First-principles data

Compound, Space group, System, Method, Remark, Result, expt.
ordered Sn₀.₅Si₀.₅O₂, #5, -, PBEsol, doubtful, hole effective mass (harmonic mean over directions) 8.359 m₀, -
ZnS, #186, +1.6% (112̄0) biaxial strain, PBEsol, -, hole effective mass (harmonic mean over directions) 0.511 m₀; E_strain 3.898 meV/atom; mean in-plane stress (negative in compression) 2.243 GPa, unstrained ZnS (phase not stated): hole mass 0.59 m_e
CdZn2S3, P3m1, -, revPBE+D3(BJ), -, hole effective mass (harmonic mean over directions) 0.517 m₀, -
CuAlCl₄, #10, uniaxial [100] strain of +1.2%, PBE+D4, doubtful, hole effective mass (harmonic mean over directions) 4.429 m₀, -
monoclinic HfO2, P21/c, -4.5% biaxial strain in the (010) plane, PBE, -, hole effective mass (harmonic mean over directions) 1.023 m₀; mean in-plane stress (negative in compression) -12.71 GPa, -
SnS₂, #227, uniaxial [111] strain of -0.8%, PBEsol, -, hole effective mass (harmonic mean over directions) 0.778 m₀; E_strain 0.410 meV/atom; uniaxial stress σ (positive in tension) -0.656 GPa, -
SiMoN₂F₄, #38, lattice fixed to that of GeMoN₂F₄, PBE+D3(BJ), doubtful, hole effective mass (harmonic mean over directions) 1.986 m₀, -
ordered Ba₀.₅Sr₀.₅HfO₃, #123, at p = 5 GPa, revPBE, doubtful, hole effective mass (harmonic mean over directions) 1.255 m₀, -